DFT results

1. (2×1) Si(100) with H on every dimer atom, one each, etch step (*Si)2(*SiH)SiH + HF(g) → (*Si)(*SiH)SiHF + *SiH (HF breaking the Si-Si back bond), simulation cell with a 1.18 nm² cross-section parallel to the surface: transition-state theory on HSE06-D3(BJ)//r2SCAN+rVV10 (remark: r2SCAN+rVV10 missed its lab check on barriers) log10 of the pseudo-first-order rate constant in s⁻¹ per free site, from the gas at 1 Torr and 25 °C -23.0, log10 of the pseudo-first-order rate constant in s⁻¹ per free site, from the gas at 1 Torr and 250 °C -11.7, log10 of the pseudo-first-order rate constant in s⁻¹ per free site, from the gas at 1 Torr and 600 °C -5.5, log10 of the surface reaction rate constant in s⁻¹ at 25 °C, from the adsorbed state -16.6, log10 of the surface reaction rate constant in s⁻¹ at 250 °C, from the adsorbed state -4.3
2. SiO₂(101) (α-cristobalite) with a surface hydroxyl density of 4.9 nm⁻² in the form of single silanols, etch step (*O)2(*S)SiF + H(g) → (*O)(*S)SiF• + *OH (H• breaking the Si-O back bond, from the O side; S in place of one of the site's O neighbours), simulation cell with a 1.63 nm² cross-section parallel to the surface: transition-state theory on RPBE//r2SCAN+rVV10 (remark: r2SCAN+rVV10 missed its lab check on barriers; a lower path may exist; semilocal DFT tends to lower or remove radicals' barriers) log10 of the pseudo-first-order rate constant in s⁻¹ per free site, from the gas at 1 Torr and 25 °C -20.7, log10 of the pseudo-first-order rate constant in s⁻¹ per free site, from the gas at 1 Torr and 250 °C -9.6, log10 of the pseudo-first-order rate constant in s⁻¹ per free site, from the gas at 1 Torr and 600 °C -3.6